DFT results

PbTe3 (#129), Bi substitutional on Pb, 1 in 8 | PET-OMat-S (machine-learned potential) | substitution energy E_sub: 0.50 eV
K3H2F (Immm), (100) surface, 9.7 Å film | DFT-HSE06 | conduction band minimum below the vacuum level: 0.65 eV
MgMoF6 (#12), 2D form, 1 layer | r2SCAN+D3(BJ)+SOC | net magnetization: 0.25 μB/atom
ZrTaSi (P4/nmm), neutral Zr vacancy, 24-atom cell, from the pure elements | DFT-HSE06 (remark: doubtful: it includes the strain energy of another functional's geometry) | defect formation enthalpy ΔHf: 5.28 eV
Cd2HgS2Te(100) surface (#119), 8.6 Å film | DFT-HSE06 | theoretical electronic band gap: 1.60 eV
Pd2Se3 (#63), 2D form, 3 layers | DFT (LDA) | theoretical lowest direct bandgap: 0.468 eV
InGaAsSb(110) surface (#99), 8.1 Å film | DFT (LDA) | surface formation energy: 0.39 J m⁻²
Mg2CdZn2S5 (#119) | MACE-MPA-0 (machine-learned potential) | volume: 22.5 Å3/atom